Simulation summary

Within r2SCAN+U+rVV10, Cu2VO7P (Cc) is found to have a density of 4.06 g/cc and an energy relative to competing phases of 20 meV atom⁻¹.
SnGa2MgN4 (Pc) was studied in r2SCAN+rVV10, where its volume per atom equals 12.5 A^3/atom.